{"compound": "alpha-SnO", "space_group": "P4/nmm", "method": "rVV10", "calculated smallest direct gap [eV]": 2.033, "expt.": "smallest direct gap 2.27 eV"}
{"compound": "orthorhombic GaAl₂PAs₂", "space_group": "Imm2", "system": "(100) in-plane biaxial strain of -3%", "method": "DFT-PBEsol", "calculated smallest direct gap [eV]": 1.360}
{"compound": "Ge2H12B2N2", "space_group": "P21/c", "method": "hybrid DFT (HSE06)", "calculated smallest direct gap [eV]": 5.126}
{"compound": "Cu2ZnSiO2Se2", "space_group": "Fmm2", "system": "at 8 GPa", "method": "hybrid DFT (HSE06)", "remark": "doubtful", "calculated smallest direct gap [eV]": 0.377}
{"compound": "β-quartz-type AlPO₄", "method": "TASK", "calculated smallest direct gap [eV]": 8.777}
{"compound": "triclinic C₈H₁₆N₂O₈S₂", "space_group": "P1̄", "system": "uniaxial strain ε = -1.5% along [001]", "method": "r²SCAN+rVV10", "calculated smallest direct gap [eV]": 3.689}
{"compound": "rhombohedral B₃N₂As", "space_group": "R32", "method": "GFN1-xTB (tight binding)", "remark": "doubtful: it relaxed to a cell whose proportions differ from the given one's by over 8%", "calculated smallest direct gap [eV]": 1.760}
{"compound": "trigonal Mg₂TiO₄ (magnesium titanium oxide)", "space_group": "P3̄m1", "method": "hybrid DFT (HSE06)", "calculated smallest direct gap [eV]": 6.038}